- monoclinic CsGdMo₂O₈ (space group P2/c): r2SCAN meta-GGA bulk over shear modulus 2.54, longitudinal sound speed 3.35 km/s, transverse sound speed 1.70 km/s, mean sound speed 1.91 km/s, Debye temperature 223 K, minimum lattice thermal conductivity 0.58 W/(m K)
- PdTeI2 (space group P-1): r2SCAN+rVV10 bulk over shear modulus 1.93, longitudinal sound speed 2.33 km/s, transverse sound speed 1.29 km/s, mean sound speed 1.44 km/s, Debye temperature 136 K, minimum lattice thermal conductivity 0.28 W/(m K)
- orthorhombic Sr₂GdCu₂GaO₇ (space group Ima2): r2SCAN meta-GGA bulk over shear modulus 2.00, longitudinal sound speed 5.79 km/s, transverse sound speed 3.17 km/s, mean sound speed 3.54 km/s, Debye temperature 447 K, minimum lattice thermal conductivity 1.2 W/(m K)
- cubic BaSr₃Cu (space group Pm3̄m): r2SCAN meta-GGA (remark: metallic, and in good metals electrons carry most of the heat) bulk over shear modulus 1.67, longitudinal sound speed 2.98 km/s, transverse sound speed 1.72 km/s, mean sound speed 1.91 km/s, Debye temperature 156 K, minimum lattice thermal conductivity 0.27 W/(m K)
- monoclinic Zr₂Se₃ (space group C2/m): r2SCAN meta-GGA (remark: metallic, and in good metals electrons carry most of the heat) bulk over shear modulus 1.68, longitudinal sound speed 4.61 km/s, transverse sound speed 2.65 km/s, mean sound speed 2.95 km/s, Debye temperature 307 K, minimum lattice thermal conductivity 0.68 W/(m K)
- tetragonal La₃Y₁₂Sc (space group P4/mmm): r2SCAN meta-GGA (remark: metallic, and in good metals electrons carry most of the heat) bulk over shear modulus 1.47, longitudinal sound speed 3.89 km/s, transverse sound speed 2.32 km/s, mean sound speed 2.57 km/s, Debye temperature 236 K, minimum lattice thermal conductivity 0.45 W/(m K)
- Bi2Pd3RhO8 (space group P-1): r2SCAN meta-GGA (remark: metallic, and in good metals electrons carry most of the heat) bulk over shear modulus 1.93, longitudinal sound speed 4.60 km/s, transverse sound speed 2.55 km/s, mean sound speed 2.84 km/s, Debye temperature 363 K, minimum lattice thermal conductivity 0.99 W/(m K)
- BaMg4Ge2 (space group P42/mnm): r2SCAN meta-GGA (remark: metallic, and in good metals electrons carry most of the heat) bulk over shear modulus 1.48, longitudinal sound speed 4.86 km/s, transverse sound speed 2.90 km/s, mean sound speed 3.21 km/s, Debye temperature 330 K, minimum lattice thermal conductivity 0.71 W/(m K)
- monoclinic K₃LiIrO₄ (space group C2/c): r2SCAN meta-GGA bulk over shear modulus 2.47, longitudinal sound speed 3.95 km/s, transverse sound speed 2.03 km/s, mean sound speed 2.27 km/s, Debye temperature 266 K, minimum lattice thermal conductivity 0.69 W/(m K)
- tetragonal ZrFe₂B₂ (space group I4/mmm): r2SCAN meta-GGA (remark: metallic, and in good metals electrons carry most of the heat) bulk over shear modulus 1.59, longitudinal sound speed 7.64 km/s, transverse sound speed 4.47 km/s, mean sound speed 4.96 km/s, Debye temperature 670 K, minimum lattice thermal conductivity 1.9 W/(m K)
- Ag2FeGeSe4 (space group Pmn21): r2SCAN meta-GGA bulk over shear modulus 3.40, longitudinal sound speed 3.65 km/s, transverse sound speed 1.68 km/s, mean sound speed 1.89 km/s, Debye temperature 193 K, minimum lattice thermal conductivity 0.46 W/(m K)
- Chevrel-phase Mo₃Se₄: r2SCAN meta-GGA (remark: metallic, and in good metals electrons carry most of the heat) bulk over shear modulus 1.55, longitudinal sound speed 3.02 km/s, transverse sound speed 1.78 km/s, mean sound speed 1.97 km/s, Debye temperature 209 K, minimum lattice thermal conductivity 0.46 W/(m K) [measured: Debye temperature 177 K (Chevrel phase, ceramic, calorimetric, nominal Mo6.3Se8 sample, heat pulse calorimetry)]
- orthorhombic NbMoO₄ (space group Cmmm): r2SCAN+U bulk over shear modulus 2.66, longitudinal sound speed 7.55 km/s, transverse sound speed 3.78 km/s, mean sound speed 4.24 km/s, Debye temperature 552 K, minimum lattice thermal conductivity 1.6 W/(m K)
- YSeF (space group P4/nmm): r2SCAN meta-GGA bulk over shear modulus 1.90, longitudinal sound speed 5.38 km/s, transverse sound speed 2.99 km/s, mean sound speed 3.33 km/s, Debye temperature 380 K, minimum lattice thermal conductivity 0.93 W/(m K)
- La2NiSi3 (space group P6/mmm): r2SCAN meta-GGA (remark: metallic, and in good metals electrons carry most of the heat) bulk over shear modulus 1.39, longitudinal sound speed 5.82 km/s, transverse sound speed 3.53 km/s, mean sound speed 3.90 km/s, Debye temperature 421 K, minimum lattice thermal conductivity 0.94 W/(m K)
- rhombohedral Sc₄AgInGa₂ (space group R3̄m): r2SCAN meta-GGA (remark: metallic, and in good metals electrons carry most of the heat) bulk over shear modulus 2.53, longitudinal sound speed 4.72 km/s, transverse sound speed 2.40 km/s, mean sound speed 2.69 km/s, Debye temperature 295 K, minimum lattice thermal conductivity 0.72 W/(m K)
- orthorhombic LaMg₅Ga₂ (space group Immm): r2SCAN meta-GGA (remark: metallic, and in good metals electrons carry most of the heat) bulk over shear modulus 1.47, longitudinal sound speed 5.15 km/s, transverse sound speed 3.08 km/s, mean sound speed 3.41 km/s, Debye temperature 356 K, minimum lattice thermal conductivity 0.78 W/(m K)
- cubic TaNbFe₄ (space group F4̄3m): r2SCAN meta-GGA (remark: metallic, and in good metals electrons carry most of the heat) bulk over shear modulus 1.97, longitudinal sound speed 5.58 km/s, transverse sound speed 3.07 km/s, mean sound speed 3.42 km/s, Debye temperature 428 K, minimum lattice thermal conductivity 1.1 W/(m K)
- monoclinic Ta₁₂MoO₃₃ (space group C2): r2SCAN meta-GGA bulk over shear modulus 2.38, longitudinal sound speed 6.35 km/s, transverse sound speed 3.30 km/s, mean sound speed 3.69 km/s, Debye temperature 458 K, minimum lattice thermal conductivity 1.3 W/(m K)
- triclinic Cr₂Ti₃Sb(PO₄)₆ (space group P1): r2SCAN+U bulk over shear modulus 2.09, longitudinal sound speed 6.40 km/s, transverse sound speed 3.46 km/s, mean sound speed 3.86 km/s, Debye temperature 491 K, minimum lattice thermal conductivity 1.4 W/(m K)
- monoclinic ZrPN₃ (space group C2/c): r2SCAN meta-GGA bulk over shear modulus 1.80, longitudinal sound speed 8.41 km/s, transverse sound speed 4.75 km/s, mean sound speed 5.28 km/s, Debye temperature 706 K, minimum lattice thermal conductivity 2.0 W/(m K)
- SrIrPdGe2 (space group P4/nmm): r2SCAN meta-GGA (remark: metallic, and in good metals electrons carry most of the heat) bulk over shear modulus 4.13, longitudinal sound speed 4.12 km/s, transverse sound speed 1.76 km/s, mean sound speed 1.99 km/s, Debye temperature 221 K, minimum lattice thermal conductivity 0.59 W/(m K)
- orthorhombic Sr₇Ge₆ (space group Pnma): r2SCAN meta-GGA (remark: metallic, and in good metals electrons carry most of the heat) bulk over shear modulus 1.42, longitudinal sound speed 4.02 km/s, transverse sound speed 2.42 km/s, mean sound speed 2.68 km/s, Debye temperature 256 K, minimum lattice thermal conductivity 0.51 W/(m K)
- monoclinic C₂H₈Cl₂N₄NiS₂ (space group Cc): r2SCAN+rVV10 bulk over shear modulus 2.32, longitudinal sound speed 3.62 km/s, transverse sound speed 1.89 km/s, mean sound speed 2.12 km/s, Debye temperature 273 K, minimum lattice thermal conductivity 0.77 W/(m K)